Formula & Functional & Remark & Vth change [V] & Additional thickness [Å] & ΔE per cation vs. crystalline oxide [eV] \\
\hline
amorphous SiO2/HfO2 with an oxide layer of 50% Nb and 50% Te & DFT-r2SCAN & a learned potential made the glass & -0.628 & 3.52 & -0.147 \\
amorphous SiO$_{2}$/HfO$_{2}$ stack with a layer of ytterbium oxide & DFT-r2SCAN & a learned potential made the glass & -0.272 & 2.48 & 0.145 \\
amorphous SiO2/HfO2 with an oxide layer of 50% Eu and 50% Ta & DFT-r2SCAN & a learned potential made the glass & -0.298 & 3.02 & -0.103 \\
amorphous SiO2/HfO2 with an oxide layer of 50% Ga and 50% Sr & DFT-r2SCAN & a learned potential made the glass & -0.615 & 2.27 & -0.529 \\